Calculated properties

Formula	System	Theory	Remark	Result
N on O's site with added H near the interface of amorphous HfO2 on amorphous InGaZn4O7	6.7 Å into the amorphous InGaZn4O7 from interface 1	r2SCAN	one site in one model; one charge is only metastable; the glass itself may hold the carrier; the passivant doesn't stay bonded at the defect; includes a wider rearrangement of the stack; an unsure charge correction; its depth differs with its charge; the same calculation in HSE06 missed its lab check	thermodynamic charge-state transition energy (+5/+4) measured from the valence band top of amorphous InGaZn4O7 2.10 eV
interstitial O near the interface of amorphous Al2O3 on amorphous InGaZn4O7	0.3 Å into the amorphous Al2O3 from interface 2, bonded to 3 Al at charge 0, bonded to 3 Al at charge -2	TASK	one site in one model; the defect moves or rebonds away from this site; not converged with the cell's size; the same calculation in HSE06 missed its lab check	thermodynamic charge-state transition energy (0/-2) measured from the valence band top of amorphous InGaZn4O7 0.55 eV